DFT results

rVV10 predicts that rhombohedral ordered In0.75Al0.25P (space group R-3m, no. 166) has a mean density of states in a window of roughly ±0.2 eV centred on EF of 0.513 states/eV per atom.
HSE06 gives the (001) surface of TiAgIn (space group C2/m) (9.6 Å film) (remark: doubtful: a label or description may not fit the structure that was computed) a magnetic moment per atom of 0.61 μB per atom.
GGA-PBEsol predicts that rhombohedral ZrTa2Ir2Ga2 (space group R-3m, no. 166) has a mean density of states in a window of roughly ±0.2 eV centred on EF of 0.330 states/eV per atom, a shear modulus (VRH average) of 76.83 GPa, a polycrystalline Young's modulus (Hill) of 199.7 GPa, a c11 of 310.4 GPa, a c12 of 145.9 GPa and a c13 of 102.1 GPa.
HSE06@PBE predicts that a sheet of ordered AlTe0.5Se0.5 has an electron affinity of 3.09 eV.
r²SCAN gives In2Al3GaN2As4 (space group P1) (remark: doubtful: it includes the strain energy of another functional's geometry) an enthalpy of mixing ΔH_mix from the Cm end members InAl2NAs2 and InGa2NAs2 of 2.590 meV/atom.
optB88-vdW gives a sheet of rhombohedral tantalum diselenide (TaSe2) (space group R-3m, no. 166) (thickness 1 layer) a cleaving energy of 0.42 J m-2.
LDA predicts that neutral H_i in tetragonal GaAl6As7 (space group I-4m2, no. 119) (28-atom cell, chemical potentials of the pure elements) (remark: doubtful: it includes the strain energy of another functional's geometry) has an E_f of 1.50 eV.
mBEEF predicts that the (111) face of cubic La6In2N (space group Fm-3m, no. 225) (thickness t = 17.5 Å) has a computed energy gap of 0.00 eV.
r²SCAN predicts that P_S (site 1 of 4) in monoclinic W3SnS4Se4 (space group Pm, no. 6) (1 out of 8) has a mean density of states in a window of roughly ±0.4 eV centred on EF of 0.300 states/eV per atom.
r²SCAN+SOC gives the (100) face of tetragonal TaMo (space group P4/nmm, no. 129) (thickness t = 6.4 Å) an E_vac − EF of 3.92 eV.
vdW-DF-cx predicts that monoclinic BaIrSO (space group P21/m, no. 11) has a volume of 19.8 Å³/atom.
HSE06 predicts that the (100) surface of TiIrAu (space group C2/m) (13.1 Å film) has a mean density of states in a window of roughly ±0.2 eV centred on EF of 0.526 states/eV per atom.
GGA-PBEsol predicts that SrSbVO5 (space group P-1) has a volume of 15.4 Å³/atom.
HSE06 predicts that Si_Se (site 2 of 3) in monoclinic zirconium triselenide (ZrSe3) (space group P21/m, no. 11) (1 out of 24) has a computed electronic gap between occupied and empty levels of 0.000 eV.
r²SCAN predicts that orthorhombic Li2SiTeSe2 (space group Cmc21, no. 36) has an electron band mass of 0.58 m0.
PET-OMat-S (machine-learned potential) predicts that monoclinic Zr5NbC6 (space group C2/m, no. 12) (remark: without LO-TO splitting) has a top zone-centre optical mode of 656 cm-1.